Simulation summary

Sc5SbTe4 (R-3m, No. 166), gap: HSE06
functional: Meep, on r2SCAN+rVV10
best focus (BF) difference between two pitches on the photomask: 5.8 nm
dense L/S contrast of the mask: 95.3 %

Sc2CuSi2 (C2/m, No. 12), gap: HSE06
functional: Meep, on r2SCAN
best focus (BF) difference between two pitches on the photomask: 7.7 nm
dense L/S contrast of the mask: 93.5 %

TiW2Si6 (C222, No. 21), gap: HSE06
functional: Meep, on r2SCAN
best focus (BF) difference between two pitches on the photomask: 6.7 nm
dense L/S contrast of the mask: 91.3 %

Ta2MnAl3 (R-3m, No. 166), gap: HSE06
functional: Meep, on r2SCAN
best focus (BF) difference between two pitches on the photomask: 5.5 nm
dense L/S contrast of the mask: 97.8 %

ZnAl2 (P-3m1, No. 164), gap: HSE06
functional: Meep, on r2SCAN+D4
best focus (BF) difference between two pitches on the photomask: 19.5 nm
dense L/S contrast of the mask: 94.4 %

Cs8NaAu6 (R-3, No. 148), gap: HSE06
functional: Meep, on PBEsol
best focus (BF) difference between two pitches on the photomask: 9.8 nm
dense L/S contrast of the mask: 98.1 %

WRe3 (P-6m2, No. 187), gap: HSE06
functional: an index that was given by hand
remark: with an index that was given by hand
best focus (BF) difference between two pitches on the photomask: 14.6 nm
thickness for OD 3 at 193 nm: 35 nm
dense L/S contrast of the mask: 91.0 %
index of refraction of the film at 193 nm: 0.82
film k at 193 nm: 3.14

La7Sn3N2 (Cmmm, No. 65), gap: HSE06
functional: Meep, on PBEsol
best focus (BF) difference between two pitches on the photomask: 14.0 nm
dense L/S contrast of the mask: 93.5 %

Sr2Bi3Nb3O14 (P-1, No. 2), gap: HSE06
functional: Meep, on r2SCAN with the gap of HSE06
best focus (BF) difference between two pitches on the photomask: 14.1 nm
dense L/S contrast of the mask: 99.9 %

TaNb2In (Cmmm, No. 65), gap: HSE06
functional: an index that was given by hand
remark: with an index that was given by hand
best focus (BF) difference between two pitches on the photomask: 11.4 nm
thickness for OD 3 at 193 nm: 32 nm
dense L/S contrast of the mask: 97.0 %
index of refraction of the film at 193 nm: 5.20
film k at 193 nm: 2.85

ZrTiN2 (R-3m, No. 166), gap: HSE06
functional: an index that was given by hand
remark: with an index that was given by hand
best focus (BF) difference between two pitches on the photomask: 13.6 nm
thickness for OD 3 at 193 nm: 58 nm
dense L/S contrast of the mask: 98.8 %
index of refraction of the film at 193 nm: 3.60
film k at 193 nm: 1.68

LaIrIn2 (Cmcm, No. 63), gap: HSE06
functional: Meep, on r2SCAN
best focus (BF) difference between two pitches on the photomask: 9.3 nm
dense L/S contrast of the mask: 93.5 %